Simulation summary

TiRh4Al5 (space group P4/mmm), (110) surface, 6.3 Å film; r2SCAN+SOC; mean density of states in a window of roughly ±0.2 eV centred on EF 0.586 states/eV per atom
rhombohedral Mg4Rh2AuCu (space group R-3m), neutral Mg vacancy (VMg) (14-fold site), 32-site supercell; HSEsol; mean density of states in a window of roughly ±0.4 eV centred on EF 0.295 states/eV per atom